Zn2IBr3 (space group P-4m2) / DFT-PBEsol / density of states within about 0.2 eV of the Fermi energy: 0.180 states/eV per atom
CoPt5Ni2 (space group I4/mmm) / PET-OMat-S (machine-learned potential) / bulk modulus: 210 GPa